DFT (r2SCAN) predicts that cubic Al₂OTi₃ (P4₁32, cubic) has a reflection dip wavelength λ_dip of 390 nm and a reflectance at the dip minimum of 43 %.
r²SCAN+rVV10 predicts that monoclinic La₃NSeTe (P2₁/m, monoclinic) has a reflection dip wavelength λ_dip of 620 nm and a reflectance at the dip minimum of 15 %.